Calculated properties

crystal	symmetry	case	functional	V/N [Å^3/atom]
scandium indium aluminum arsenide ScInAl2As4	P3m1	-	DFT-LDA	24.8
Ga5AlN6	R3	-	r2SCAN meta-GGA	11.3
GaAlN2O8	C2	biaxially strained by +0.8% in the (001) plane	SevenNet-0 (machine-learned potential)	11.4
Pb5C4Ge	R3m	-	GGA-PBEsol	20.7
cadmium zinc telluride CdZnTe2	P3m1	-	PBE+D3	32.0
Cd5ZnSSe5	Cm	[010] axis strained uniaxially by +2.4%	GGA-PBE	28.3
WSiC2	P63mc	-	GGA-PBEsol	11.5
TiVCN	R3m	-	GGA-PBE	9.4